At the r2SCAN+rVV10 level, a surface Al atom (bonded to 6 Ni and 4 Al, and to In of the adsorbate; 0.1 Å below the adsorbate-free surface's top heavy atom; one of 2 alike) beside reacted InMe3 (split into C2H6In (on Al and Ni) and CH3 (on Al and Ni)) on pristine NiAl (110) facet (θ = 1.08 nm⁻²) (remark: other products may be lower) shows a shortest bond length Al-Ni of 2.45 Å, a longest bond length Al-Ni of 2.52 Å, a shortest bond length Al-Al of 2.82 Å, a longest bond length Al-Al of 2.91 Å and a bond length Al-In (to the adsorbate) of 3.03 Å.